Simulation summary

1. Sc4Co7Ge6 [Im-3m, no. 229], V_Sc^{×} defect, relative to the pure elements, supercell of 34 atoms: DFT-r2SCAN formation energy 4.23 eV
2. NbW2CN2 [C2, no. 5], V_W^{×} defect, relative to the pure elements, supercell of 24 atoms: DFT-PBEsol formation energy 1.84 eV
3. nickel oxide (NiO) [R-3m, no. 166], V_O^{×} defect, in the oxygen-rich limit, using a cell of 28 atoms: vdW-DF-cx (remark: doubtful: it includes the strain energy of another functional's geometry) formation energy 2.59 eV
4. WTaS3Se [P3m1, no. 156], V_W^{×} defect, relative to the pure elements, supercell of 24 atoms: DFT-PBE (remark: doubtful: it includes the strain energy of another functional's geometry) formation energy 4.88 eV
5. HfSnS3Se [P3m1, no. 156], V_S^{×} defect (site 2 of 3), relative to the pure elements, supercell of 24 atoms: DFT-PBE (remark: doubtful: it includes the strain energy of another functional's geometry) formation energy 3.75 eV
6. InAl2Sb3 [P3m1, no. 156], V_Al^{×} defect (site 2 of 2), relative to the pure elements, supercell of 24 atoms: DFT-PBEsol (remark: doubtful) formation energy 2.21 eV
7. Al3PAsSb [P3m1, no. 156], V_Al^{×} defect (next to 3 As and 1 Sb), relative to the pure elements, supercell of 24 atoms: TPSS (remark: doubtful: it includes the strain energy of another functional's geometry) formation energy 2.92 eV
8. NaCo5O3F5 [Cm, no. 8], H_i^{×} defect, relative to the pure elements, supercell of 28 atoms: DFT-r2SCAN (remark: not the ground state; doubtful: it includes the strain energy of another functional's geometry) formation energy 0.15 eV
9. Mg2Pb3SnS6 [P3m1, no. 156], V_Mg^{×} defect (site 1 of 2), relative to the pure elements, supercell of 36 atoms: TPSS (remark: doubtful: it includes the strain energy of another functional's geometry) formation energy 3.12 eV
10. RhNiAs [P4/nmm, no. 129], V_Rh^{×} defect, relative to the pure elements, supercell of 24 atoms: DFT (LDA) (remark: doubtful: it includes the strain energy of another functional's geometry) formation energy 1.00 eV
11. Al5P4As [Cm, no. 8], P_Al^{×} defect (next to 2 As and 2 P), relative to the pure elements, supercell of 30 atoms: DFT-PBEsol (remark: doubtful: it relaxed to a cell whose proportions differ from the given one's by over 8%) formation energy 2.72 eV
12. triniobium octachloride (Nb3Cl8) [P-3m1, no. 164], V_Cl^{×} defect (site 4 of 4), in the chlorine-rich limit, using a cell of 44 atoms: DFT-PBE (remark: doubtful: it includes the strain energy of another functional's geometry) formation energy 3.75 eV
13. Ti4GaC2Bi [P-6m2], neutral Ga vacancy, 32-atom cell, from the pure elements: DFT-PBE (remark: doubtful) formation energy 2.45 eV
14. HfZrSi2O8 [I-4m2, no. 119], V_Si^{×} defect (site 1 of 2), relative to the pure elements, supercell of 36 atoms: PET-OMat-S (machine-learned potential) formation energy 14.56 eV
15. Li2TaNbO6 [R3, no. 146], V_O^{×} defect (site 2 of 2), relative to the pure elements, supercell of 40 atoms: DFT-PBE formation energy 6.13 eV
16. hcp ruthenium [P63/mmc, no. 194], V_Ru^{×} defect, relative to the pure elements, supercell of 36 atoms: DFT-PBE (remark: doubtful: it includes the strain energy of another functional's geometry) formation energy 2.41 eV
17. BaSrZrTiO6 [F-43m], neutral O interstitial, 30-atom cell, from the pure elements: DFT-PBEsol formation energy 3.37 eV
18. MgZnO2 [R-3m, no. 166], V_Zn^{×} defect, biaxially strained by -1.6% in the (0001) plane ({111} in cubic notation), cell of 28 atoms, elemental reference states: LAK (remark: doubtful: it includes the strain energy of another functional's geometry) formation energy 5.43 eV
19. Sn2S2TeSe [P3m1, no. 156], V_Sn^{×} defect (site 4 of 4), relative to the pure elements, supercell of 36 atoms: DFT (LDA) (remark: doubtful: it includes the strain energy of another functional's geometry) formation energy 1.11 eV
20. rock-salt titanium nitride [Fm-3m, no. 225], V_Ti^{×} defect, in the titanium-rich limit, using a cell of 32 atoms: DFT-PBEsol (remark: doubtful) formation energy 3.94 eV
21. TiW [Pm-3m, no. 221], V_Ti^{×} defect, in the tungsten-rich limit, using a cell of 32 atoms: DFT-r2SCAN formation energy 1.92 eV
22. PtPdGe2 [Pmn21], neutral Pd vacancy, 32-atom cell, from the pure elements: PET-MAD-S 1.6 (machine-learned potential) formation energy 1.37 eV
23. MnInAlO4 [Imma, no. 74], O_i^{×} defect, relative to the pure elements, supercell of 28 atoms: DFT-PBE (remark: not the ground state; doubtful: it includes the strain energy of another functional's geometry) formation energy 1.68 eV
24. manganese selenide (MnSe) [C2/m, no. 12], Se_i^{×} defect, (11-20) biaxial strain ε = +2%, 36-atom cell, Se-rich limit: DFT-PBEsol formation energy 1.18 eV